DFT results

CaAl2Se4 [I422], (100) surface, 11.2 Å film; GW (G₀W₀@r2SCAN); calculated band gap 4.70 eV
monoclinic Bi2Ca3Pd4 [C2/m]; HSEsol+SOC; calculated band gap 0.00 eV